Al₅P₂AsSb₂ (100) in Imm2, #44, 6.1 Å slab by HSE -> VBM depth below vacuum 5.58 eV
CsKAgSb (110) in Ama2, #40, 5.1 Å slab by GGA-PBEsol -> VBM depth below vacuum 2.31 eV
CsAgTeCl₆ (11-20) in P312, #149, 10.4 Å slab by optPBE-vdW -> VBM depth below vacuum 6.43 eV
HfSnS₄ in P2₁/m, #11, atomically thin sheet, N = 2 layers by HSE06+D3 -> VBM depth below vacuum 7.20 eV
Th₂S₂SeH₂ in R-3m, #166, atomically thin sheet, N = 3 layers by HSE06+D3(BJ) -> VBM depth below vacuum 7.79 eV
RbMgAgTe2 in I-4m2, (100) surface, 11.2 Å film by GGA-PBEsol -> VBM depth below vacuum 3.86 eV
YMoO₃ (100) in Pnma, #62, 5.9 Å slab by GGA-PBEsol (remark: not the ground state; doubtful) -> VBM depth below vacuum 3.92 eV
YAgOSe in R-3m, (11-20) surface, 5.9 Å film by DFT-LDA (remark: doubtful: the cells may differ in a second way, such as a distortion that only some of them made, so their differences needn't come from the stated change) -> VBM depth below vacuum 4.94 eV
Sn₅SSe₄ (001) in I4/mmm, #139, 14.8 Å slab by HSE -> VBM depth below vacuum 4.00 eV
BaRuPtO₆ (11-20) in P312, #149, 7.9 Å slab by r²SCAN -> VBM depth below vacuum 5.71 eV
WMoS₂Se₂, atomically thin sheet by r2SCAN+rVV10 (remark: doubtful) -> VBM depth below vacuum 5.43 eV
InAsF₆ (11-20) in R-3, #148, 7.6 Å slab by r²SCAN -> VBM depth below vacuum 7.95 eV
aluminum selenide in P3m1, #156, atomically thin sheet, N = 2 layers by HLE17 (remark: doubtful) -> VBM depth below vacuum 8.09 eV
BeCdSe2 in Pna21, (100) surface, 6.7 Å film by HSE -> VBM depth below vacuum 6.45 eV
CdZn₄S₄Se (100) in I-4m2, #119, 7.8 Å slab by MS-B86bl -> VBM depth below vacuum 5.83 eV
lead(II) oxide in P6₃mc, #186, atomically thin sheet, number of layers: 1 by r2SCAN+rVV10 -> VBM depth below vacuum 4.88 eV
KZnP (11-20) in P6₃/mmc, #194, 4.0 Å slab by GGA-PBEsol -> VBM depth below vacuum 3.17 eV
Al5PAsSb3 in Imm2, (010) surface, 8.4 Å film by SOGGA -> VBM depth below vacuum 4.76 eV
NaO₂Br (010) in P2₁/c, #14, 11.3 Å slab by r2SCAN+SOC -> VBM depth below vacuum 4.71 eV
SbBO3, P substituting for Sb in a sheet, 1 in 6 by DFT-LDA (remark: doubtful) -> VBM depth below vacuum 6.11 eV
Mg₂Cd₃Se₂Te₃ (010) in Imm2, #44, 8.9 Å slab by HSE -> VBM depth below vacuum 6.09 eV
Rb₂LiAlF₆ (11-20) in P-3m1, #164, 8.8 Å slab by HLE16 -> VBM depth below vacuum 9.08 eV
Ga3N2P in P31m, (10-10) surface, 15.3 Å film by GAM -> VBM depth below vacuum 5.46 eV
LiBeN in P21/c, (001) surface, 4.7 Å film by r²SCAN -> VBM depth below vacuum 5.03 eV